Task: estimate the one-shot HSE06 on r2SCAN+rVV10 orbitals and geometries result for an unsupported 4-cation-layer (100) slab cleaved from ferroelectric o-HfO<sub>2</sub> (Pca21) (polar axis ∥ c, double-sided H<sub>2</sub>O adsorption at 2 per 25 Å² per face) (remark: the same calculation in r2SCAN+rVV10 missed its lab check).
Answer: surface energy (mean of both faces, relative to the crystal and free H2O at 0 K) 0.02 J/m²

Task: estimate the r2SCAN+rVV10//rev-vdW-DF2 result for the reaction of WO<sub>2</sub>Cl<sub>2</sub> gas with 3 HCOOH gas to form solid tungsten, 3 CO<sub>2</sub>(g), 2 HCl(g) and 2 H<sub>2</sub>O(g) (remark: this method missed its lab check, putting depositions too far uphill).
Answer: electronic reaction energy 0.77 eV, reaction free energy with each gas at 1 bar (200 °C) -1.15 eV, reaction free energy with each gas at 1 bar (300 °C) -1.51 eV and reaction free energy with each gas at 1 bar (400 °C) -1.87 eV

Task: estimate the r2SCAN on HSE06 geometries result for N on O's site next to Y on Zr's site in monoclinic ZrO2 (P21/c) (charge -1, spin 1/2, on the O site with 4 Zr at a mean 2.21 Å, about C1 symmetry, nucleus: N with 3 Zr at 2.17 to 2.25 Å and 1 Y at 2.46 Å, part of the defect and with the most spin) (remark: this charge is never the stable one; in a test radical the isotropic part was over 25% off the all-electron value).
Answer: isotropic ¹⁴N hyperfine coupling a 39.4 MHz and axial ¹⁴N hyperfine coupling b (A∥ = a + 2b) 35.9 MHz

Q: What does ωB97M-V//ωB97X-D3(BJ) give for the post-reactive complex for RuF5 + SiCl4 → RuClF4 + SiCl3F (ligand exchange, gas phase) (S = 3/2) (remark: not checked against measurements)?
A: The enthalpy at 298 K relative to the separated reactants is -157.0 kJ/mol.

Q: What does rev-vdW-DF2 give for the reaction AlH3(N(CH3)3)* → AlH3* + N(CH3)3* on Mo(110) precovered with 2.3 (Cp) per nm² (1.75 nm² cell) (remark: this method missed its lab check on clean surfaces' barriers; it may split as it lands)?
A: The activation barrier from the adsorbed reactant is 0.98 eV.

Q: What does B3LYP-D4/C-PCM give for cleavage of the Si–O bond of a Si(OH)<sub>2</sub>-O unit in the ring cluster Si(OH)<sub>2</sub>O(SiH<sub>2</sub>O)<sub>4</sub> (modelling SiO<sub>2</sub>) by H<sub>2</sub>PO<sub>4</sub>⁻ in aqueous solution (with 3 extra explicit water molecules and 1 M etchant, via an associative route) (remark: this method missed its lab check)?
A: The Gibbs energy rise at 25 °C (between the two points that set ωB97M-V's barrier) is 54.7 kJ/mol.

Q: What does r²SCAN give for Y diffusing by the vacancy mechanism in molybdenum disilicide (MoSi<sub>2</sub>) (I4/mmm, no. 139) (substituting for Mo, as a complex with a vacant Mo site)?
A: The Bader charge of Y (at the transition state) is 1.30 e, the magnetic moment of Y (at the transition state) is 0 μB, the relaxation volume (at the transition state) is 21.7 Å³, the shortest Y-Si distance (at the transition state) is 2.62 Å and the shortest Y-Mo distance (at the transition state) is 3.18 Å.

Task: estimate the HSE06 result for Ca on Ga's site next to P on N's site in wurtzite GaN (P63mc) (charge 0, spin 1/2, about C3v symmetry, nucleus: N with 3 Ga at 1.88 to 1.91 Å and 1 Ca at 2.18 Å, 3.56 Å from the atom with the most spin, mean of 3 alike).
Answer: isotropic ¹⁴N hyperfine coupling a 0.99 MHz, axial ¹⁴N hyperfine coupling b (A∥ = a + 2b) 0.91 MHz, quadrupole coupling eQVzz/h of ¹⁴N -2.94 MHz, field-gradient asymmetry η 0.11, net spin on the atom (in its Voronoi cell) 0.015 electrons and net s spin on the atom (in its PAW sphere) 0.001 electrons